With DD-PBE0 on HSE06 geometries, we obtain for the C_Al–C_O pair in α-Al2O3 (charge 0, spin 1/2, about C1 symmetry, nucleus: O with 1 C at 1.37 Å and 3 Al at 2.00 to 2.16 Å, 2.36 Å from the atom with the most spin) an isotropic ¹⁷O hyperfine coupling a of -15.2 MHz, an axial ¹⁷O hyperfine coupling b (A∥ = a + 2b) of -6.26 MHz, a quadrupole coupling eQVzz/h of ¹⁷O of -8.84 MHz and a net spin on the atom (in its Voronoi cell) of 0.029 electrons. Calculations on the recoil ejection of Hf from the surface of monoclinic HfO2(-111), starting from the bare surface, with 2 Cl put in place of O at 3.1 per nm² (kick along the outward normal to the Hf atom, which has 5 Hf-O and 1 Hf-Cl bonds to the surface and lies 2.63 Å below the highest atom, 1.31 nm² cell at 0 K, one trajectory after a recoil of 22.56 eV, the departing fragment being the kicked atoms with any ligands that hung on them, less any that have broken away) with r2SCAN molecular dynamics (remark: may be off, as the trajectory didn't conserve energy well) yield a rise of the departing fragment (at 109.86 fs) of 3.54 Å, a rise of the departing fragment (at 137.34 fs) of 4.00 Å, a rise of the departing fragment (at 183.61 fs) of 4.50 Å, a rise of the departing fragment (at 259.21 fs) of 5.00 Å, a rise of the departing fragment (at 321.28 fs) of 5.52 Å and a rise of the departing fragment (at 391.73 fs) of 6.01 Å. Calculations on the reaction N(g) → N(surface) on niobium (110) surface, bare before adsorption, with 4.3 × 10¹⁴ N atoms/cm² adsorbed (0.92 nm² cell) with rev-vdW-DF2//r2SCAN+rVV10 (remark: r2SCAN+rVV10 missed its lab check) yield a mean reaction energy (from zero up to this coverage) of -7.93 eV. With r2SCAN+rVV10//rev-vdW-DF2, we obtain for the elementary step cyclo[CH(SiI)CHCHCHCH]_ads → Cp_ads + SiI_ads at the silicon-terminated Mo5Si3(110) surface (remark: the same calculation in rev-vdW-DF2 missed its lab check; a bond is so stretched that an adsorbate may be little more than its pieces; the barrier may be far too high, as the path may not begin at the reactant's lowest pose) an activation barrier from the adsorbed reactant of 1.02 eV.